Simulation summary

Q: What does PBEsol ΔSCF on r2SCAN+rVV10 geometries give for a surface Zn atom (bonded to 4 O; 3.5 Å below the adsorbate-free surface's top heavy atom; one of 2 alike) beside reacted AlEt3 (split into C4H10Al (on O) and C2H5 (on Ga)) on amorphous InGaZnO4 with 6.9 OH per nm² (coverage 0.86 per nm²) (remark: its lab check passed, but had no case like this; one small patch, and a learned potential made the glass; the surface is metastable, as it has a lower form; other products may be lower)?
A: The zinc 2p3/2 core-electron binding energy shift (ΔCEBE) from the same level in the substrate is 0.21 eV.

Task: estimate the HSE06 ΔSCF on r2SCAN+rVV10 geometries result for a surface Zn atom (bonded to 4 O; 1.2 Å below the adsorbate-free surface's top heavy atom; one of 3 alike) beside the adsorbed product of the step O-H* + WF6 → O-WF5* + HF on hydroxylated wurtzite ZnO(0001), with 5.6 bridging OH per nm² (coverage 0.92 per nm²) (remark: its lab check passed, but had no case like this; the slab has an unscreened polarization field; the slab's own field lowers the top's lines by roughly 0.2 eV against the substrate's; the product may have lower forms).
Answer: zinc 2p3/2 core-electron binding energy shift (ΔCEBE) from the same level in the substrate 0.63 eV